DFT results

LuMn2Ge2 (space group I4/mmm) by DFT-r2SCAN => V/N 17.2 Å³ per atom
hafnium carbodiimide (space group Pbcn) by DFT-r2SCAN => calculated direct gap E_g^dir 3.08 eV
ErCuPb (space group P63mc), (10-13) surface by DFT-r2SCAN => surface formation energy 1.27 J m⁻²
Nb4Ru (space group R-3m), (11-20) surface by DFT-r2SCAN (remark: on (11−20), with the saddle 0.48 eV below the gas) => r2SCAN activation energy for H2O dissociation from the gas phase 0.00 eV